[transition-state theory on r2SCAN+rVV10] β-Si3N4(0001) with 6.0 OH/nm² and 6.0 NH/nm², reaction O-[C4H12NSi]* + HfCl4 → O-HfCl3* + [C4H12NSi]Cl at a full inhibitor layer of bis(dimethylamino)dimethylsilane (bound by SiMe2(NMe2)2 + H* → SiC4H12N* + C2H7N; 2.0 per nm²), 1.50 nm² surface unit cell, gas-phase pressure of 10 Pa (remark: not checked against measurements; the slab has a lower form; with estimated vibrations): log10 of net reaction events per site per second at 150 °C, disregarding competing reactions = -20.0, log10 of net reaction events per site per second at 250 °C, disregarding competing reactions = -16.4, log10 of net reaction events per site per second at 350 °C, disregarding competing reactions = -14.0
[transition-state theory on rev-vdW-DF2//r2SCAN+rVV10] clean TiN(100) surface, reaction MoO2Cl2 → MoO2Cl2* (between the inhibitors) at a full inhibitor layer of 1-hexyne (bound by BuCCH → C6H9* + ½ H2; 5.6 per nm²), less one molecule per cell,, 1.78 nm² surface unit cell, gas-phase pressure of 10 Pa (remark: not checked against measurements; from a constrained structure, not a true saddle; the top may be a constrained point on the way into the layer; with estimated vibrations): log10 of net reaction events per site per second at 250 °C, disregarding competing reactions = -0.3, log10 of net reaction events per site per second at 400 °C, disregarding competing reactions = -0.4, log10 of net reaction events per site per second at 550 °C, disregarding competing reactions = -0.3
[transition-state theory on optB88-vdW//r2SCAN+rVV10] amorphous SiO2 with 4.1 OH per nm², carrying the product of O-H* + RuCp2 → O-Ru(C5H5)* + CpH, reaction Ru(C5H5)* + H2 → RuH(C5H5)* + H* (with that H on an atom that held the fragment), 1.45 nm² surface unit cell, gas-phase pressure of 10 Pa (remark: not checked against measurements; one patch of a glass that a learned potential made; the precursor's own reaction is doubtful; the product can fall back, so it assumes a further step that takes 1 s; the slab has a lower form): log10 of net reaction events per site per second at 150 °C, disregarding competing reactions = -17.8, log10 of net reaction events per site per second at 250 °C, disregarding competing reactions = -16.5, log10 of net reaction events per site per second at 350 °C, disregarding competing reactions = -15.5, log10 of net reaction events per site per second at 450 °C, disregarding competing reactions = -14.9
[transition-state theory on optB88-vdW//r2SCAN+rVV10] clean (0001) surface of ruthenium, reaction OctPO3H2 → C8H18O3P* + H* (by O-H scission; OctPO3H2 = octylphosphonic acid), 1.57 nm² surface unit cell, gas-phase pressure of 10 Pa (remark: r2SCAN+rVV10 missed its lab check on sticking probabilities; crowded by its periodic images): log10 of net reaction events per site per second at 150 °C, disregarding competing reactions = 4.3, log10 of net reaction events per site per second at 250 °C, disregarding competing reactions = 4.2, log10 of net reaction events per site per second at 350 °C, disregarding competing reactions = 4.2, log10 of net reaction events per site per second at 450 °C, disregarding competing reactions = 4.1
[transition-state theory on rev-vdW-DF2//r2SCAN+rVV10] clean (110) surface of molybdenum, reaction Mo(CO)6 → Mo(CO)5* + CO* at a full inhibitor layer of methanesulfonic acid (bound by MeSO3H → CH3SO3* + ½ H2; 5.9 per nm²), 1.54 nm² surface unit cell, gas-phase pressure of 10 Pa (remark: not checked against measurements; from a constrained structure, not a true saddle; the final products' energy is unknown; the inhibitors move aside, over an unknown barrier; with estimated vibrations): log10 of net reaction events per site per second at 150 °C, disregarding competing reactions = -75.5, log10 of net reaction events per site per second at 250 °C, disregarding competing reactions = -61.8, log10 of net reaction events per site per second at 350 °C, disregarding competing reactions = -52.4
[transition-state theory on rev-vdW-DF2//r2SCAN+rVV10] clean (111) surface of copper, reaction [I]* + Hf(NMe2)4 → NMe2* + [I]Hf(NMe2)3 (Hf(NMe2)4 = tetrakis(dimethylamido)hafnium) at a full inhibitor layer of iodoethane (bound by EtI → C2H5* + I*; 2.7 per nm²), 1.48 nm² surface unit cell, gas-phase pressure of 10 Pa (remark: not checked against measurements; from a constrained structure, not a true saddle; with estimated vibrations): log10 of net reaction events per site per second at 150 °C, disregarding competing reactions = -17.9, log10 of net reaction events per site per second at 250 °C, disregarding competing reactions = -15.5, log10 of net reaction events per site per second at 350 °C, disregarding competing reactions = -13.8
[transition-state theory on rev-vdW-DF2//r2SCAN+rVV10] clean (110) surface of tungsten, reaction Hf(NMe2)4 → C8H23HfN4* + H* (by C-H scission; Hf(NMe2)4 = tetrakis(dimethylamido)hafnium) at a full inhibitor layer of bis(dimethylamino)dimethylsilane (bound by SiMe2(NMe2)2 → SiC4H12N* + C2H6N*; 1.3 per nm²), 1.48 nm² surface unit cell, gas-phase pressure of 10 Pa (remark: not checked against measurements; an unconfirmed saddle; assumes that the H is carried off; the inhibitors move aside, over an unknown barrier; with estimated vibrations): log10 of net reaction events per site per second at 150 °C, disregarding competing reactions = -17.7, log10 of net reaction events per site per second at 250 °C, disregarding competing reactions = -15.6, log10 of net reaction events per site per second at 350 °C, disregarding competing reactions = -14.2
[transition-state theory on r2SCAN+rVV10] amorphous Al2O3 with 7.2 OH per nm², reaction [C2H2N3]H* + MoCl5 → [C2H2N3]MoCl4* + HCl at a full inhibitor layer of 1,2,4-triazole (bound by triazole + OH* → C2H2N3* + H2O; 2.7 per nm²), less one molecule per cell,, 1.11 nm² cell, gas at 10 Pa (remark: not checked against measurements; an unconfirmed saddle; one patch of a glass that a learned potential made; the slab has a lower form; with estimated vibrations): log10 of net reaction events per site per second at 250 °C, disregarding competing reactions = -16.5, log10 of net reaction events per site per second at 400 °C, disregarding competing reactions = -11.0, log10 of net reaction events per site per second at 550 °C, disregarding competing reactions = -9.2
[transition-state theory on ωB97M-V//r2SCAN+rVV10] amorphous HfO2 film surface with an areal OH density of 6.7/nm², reaction Hf(NMe2)4 → HfC8H24N4(H)* (in which the surface's O-H bond parts, with what it took from the surface in brackets; Hf(NMe2)4 = tetrakis(dimethylamido)hafnium) at a full inhibitor layer of trimethoxy(propyl)silane (bound by Si(nPr)(OMe)3 + H* → SiC5H13O2* + CH4O; 2.5 per nm²), 1.19 nm² surface unit cell, gas-phase pressure of 10 Pa (remark: not checked against measurements; an unconfirmed saddle; one patch of a glass that a learned potential made; the product can fall back, so it assumes a further step that takes 1 s; with estimated vibrations): log10 of net reaction events per site per second at 150 °C, disregarding competing reactions = -19.0, log10 of net reaction events per site per second at 250 °C, disregarding competing reactions = -19.3, log10 of net reaction events per site per second at 350 °C, disregarding competing reactions = -19.6
[transition-state theory on rev-vdW-DF2//r2SCAN+rVV10] hydroxylated m-ZrO2(-111) with 4.5 × 10¹⁴ bridging OH/cm², reaction O-[C3H9Si]* + MoCl5 → O-MoCl4* + [C3H9Si]Cl at a full inhibitor layer of (dimethylamino)trimethylsilane (bound by SiMe3(NMe2) + H* → SiC3H9* + C2H7N; 3.0 per nm²), less one molecule per cell,, 1.33 nm² surface unit cell, gas-phase pressure of 10 Pa (remark: not checked against measurements; an unconfirmed saddle; other bonds change too; with estimated vibrations): log10 of net reaction events per site per second at 250 °C, disregarding competing reactions = 1.6, log10 of net reaction events per site per second at 400 °C, disregarding competing reactions = 2.1, log10 of net reaction events per site per second at 550 °C, disregarding competing reactions = 1.6
[transition-state theory on r2SCAN+rVV10] bare Pt(111), reaction Hf(NMe2)4 → C8H23HfN4* + H* (by C-H scission; Hf(NMe2)4 = tetrakis(dimethylamido)hafnium) at a full inhibitor layer of 3-hexyne (bound by hexyne → C6H9* + ½ H2; 3.0 per nm²), 1.67 nm² cell, gas at 10 Pa (remark: not checked against measurements; a product has no bond to the surface, and might desorb; assumes that the H is carried off; with estimated vibrations): log10 of net reaction events per site per second at 150 °C, disregarding competing reactions = -12.8, log10 of net reaction events per site per second at 250 °C, disregarding competing reactions = -11.5, log10 of net reaction events per site per second at 350 °C, disregarding competing reactions = -10.6
[transition-state theory on r2SCAN+rVV10] disordered RuO2 adlayer on Ru(0001) with surface OH coverage of 3.8 per nm² (model of native RuOx on Ru), reaction O-H* + HfCl4 → O-HfCl3* + HCl, 1.57 nm² surface unit cell, gas-phase pressure of 10 Pa (remark: this method missed its lab check on sticking probabilities; a structure isn't fully relaxed; includes a change of the surface's moments; one patch of a glass that a learned potential made; with estimated vibrations): log10 of net reaction events per site per second at 150 °C, disregarding competing reactions = -1.3, log10 of net reaction events per site per second at 250 °C, disregarding competing reactions = 1.3, log10 of net reaction events per site per second at 350 °C, disregarding competing reactions = 3.0, log10 of net reaction events per site per second at 450 °C, disregarding competing reactions = 3.8